Crystal	Space group	System	Functional	IP [eV]
Li2NbO3	C2/m	(010) surface, 13.2 Å film	BEEF-vdW	4.23
Sn5Ge3O8	Pmm2, no. 25	nanosheet, 1 layer	DFT-HSE06	5.06